Calculated properties

Task: estimate the DFT-r2SCAN result for cubic perovskite CaRbF3.
Answer: shear modulus 30 GPa and Young's modulus 76 GPa
Experimentally, it has a shear modulus of 27.28 GPa (cubic perovskite, 298 K, Hill average of measured single-crystal elastic constants, ultrasonic pulse).

Task: estimate the DFT-r2SCAN result for SnZnMg (space group F-43m).
Answer: volume 21.6 Å³ per atom

Task: estimate the r2SCAN+rVV10 result for Ga2BaTe4 (space group I422).
Answer: net moment 0.00 μB per atom

Task: estimate the DFT-r2SCAN result for Pd5Mn (space group P-62m).
Answer: density 10.83 g/cm³, energy above competing phases 30 meV/atom, cohesive energy 4.18 eV/atom and states at Fermi level 0.76 per eV per atom